Within SevenNet-0+D3(BJ) (machine-learned potential), KLaZr2O6 [P4/mmm] is found to have a shear modulus (Hill average) of 78.70 GPa, a Young's modulus (Hill average) of 203.5 GPa, an elastic constant C11 of 292.6 GPa, an elastic constant C12 of 76.45 GPa, an elastic constant C13 of 102.7 GPa and an elastic constant C33 of 331.6 GPa.
Within PET-OMat-S (machine-learned potential), Al3PAs2 [I-4m2] is found to have a shear modulus (Hill average) of 41.87 GPa, a Young's modulus (Hill average) of 105.2 GPa, an elastic constant C11 of 135.9 GPa, an elastic constant C12 of 27.86 GPa, an elastic constant C13 of 52.65 GPa and an elastic constant C33 of 109.8 GPa.
Within MACE-MPA-0 (machine-learned potential), FeZnTe2 [P-4m2] is found to have a shear modulus (Hill average) of 20.49 GPa, a Young's modulus (Hill average) of 53.64 GPa, a highest zone-centre vibration of the computed cell of 200.8 cm⁻¹, a Poisson's ratio (Hill average) of 0.309, a longitudinal speed of sound in a polycrystal of 3.706 km/s and a transverse speed of sound in a polycrystal of 1.948 km/s.
Within SevenNet-0 (machine-learned potential), FeHI [P63/mmc] (remark: not the ground state; doubtful: it relaxed to a cell whose proportions differ from the given one's by over 8%) is found to have a shear modulus (Hill average) of 30.68 GPa, a Young's modulus (Hill average) of 71.78 GPa, an elastic constant C11 of 89.20 GPa, an elastic constant C12 of 33.48 GPa, an elastic constant C13 of -23.40 GPa and an elastic constant C33 of 175.9 GPa.
CaPbTi2O6 [Pmm2] was studied in GGA-PBEsol, where its shear modulus (Hill average) equals 36.11 GPa and its Young's modulus (Hill average) equals 91.86 GPa.
AuInS2 [P3m1] was studied in MACE-MPA-0 (machine-learned potential), where its shear modulus (Hill average) equals 4.20 GPa, its Young's modulus (Hill average) equals 12.06 GPa, its elastic constant C11 equals 57.41 GPa, its elastic constant C12 equals 53.55 GPa, its elastic constant C13 equals 14.70 GPa and its elastic constant C33 equals 35.18 GPa.
Within PET-OMat-S (machine-learned potential), GaAlPSb [R3m] is found to have a shear modulus (Hill average) of 32.35 GPa, a Young's modulus (Hill average) of 81.78 GPa, an elastic constant C11 of 102.1 GPa, an elastic constant C12 of 35.15 GPa, an elastic constant C13 of 31.78 GPa and an elastic constant C33 of 118.9 GPa.
Al3AsSb2 [Imm2] was studied in PET-MAD-S 1.6+D3(BJ) (machine-learned potential), where its shear modulus (Hill average) equals 31.71 GPa and its Young's modulus (Hill average) equals 80.24 GPa.
Ge2Si [Pmn21] was studied in GGA-PBE, where its shear modulus (Hill average) equals 52.30 GPa, its Young's modulus (Hill average) equals 124.9 GPa, its Poisson's ratio (Hill average) equals 0.194, its Vickers hardness (empirical estimate) equals 7.897 GPa and its longitudinal speed of sound in a polycrystal equals 5.715 km/s.
Within GFN1-xTB (tight binding), SiGe9 [Imm2] is found to have a shear modulus (Hill average) of 34.75 GPa, a Young's modulus (Hill average) of 89.25 GPa, a Poisson's ratio (Hill average) of 0.284, a Vickers hardness (empirical estimate) of 5.248 GPa, a longitudinal speed of sound in a polycrystal of 4.954 km/s and a transverse speed of sound in a polycrystal of 2.721 km/s.
Within MEAM (force field), FeCo6 [Cmcm] is found to have a shear modulus (Hill average) of 46.68 GPa, a Young's modulus (Hill average) of 129.3 GPa, a Poisson's ratio (Hill average) of 0.385, a longitudinal speed of sound in a polycrystal of 5.488 km/s, a transverse speed of sound in a polycrystal of 2.376 km/s and an elastic Debye temperature of 351.5 K.
Hg8S5Se3 [P3m1] was studied in Stillinger-Weber (force field), where its shear modulus (Hill average) equals 21.98 GPa, its Young's modulus (Hill average) equals 58.92 GPa, its elastic constant C11 equals 92.84 GPa, its elastic constant C12 equals 48.58 GPa, its elastic constant C13 equals 43.72 GPa and its elastic constant C33 equals 96.81 GPa.